Computed values

TaPt4 [#87], (100) face, t_film = 12.5 Å
functional: r²SCAN
average nearest-neighbor distance: 2.705 Å
distance between the top and bottom atomic planes of the slab: 11.63 Å
shortest interatomic contact: 2.635 Å

Ta2TiSi3C6 [#156], Si_Ta^{×} defect (site 2 of 2), periodic cell with 36 atoms
functional: AM05
N(E) within ~0.4 eV of EF: 0.250 states/eV per atom

Sr3Sn2O7 [Cmcm]
functional: r2SCAN+rVV10
ΔEf: -2.66 eV/atom

Co2PtPdSi2 [P-4m2]
functional: r²SCAN
average volume per atom: 13.6 Å3/atom